rVV10 predicts that Mg2CdS3 (Cc) (remark: doubtful: it includes the strain energy of another functional's geometry) has a mixing enthalpy with respect to F-43m CdS and F-43m MgS of -0.418 meV atom⁻¹.